r²SCAN+SOC gives BaCdZn2F8 [P-1] a valence spin splitting of 0.00 meV, a valence spin splitting coefficient α of 0.00 eV Å, a conduction spin splitting of 0.00 meV and a conduction spin splitting coefficient α of 0.00 eV Å.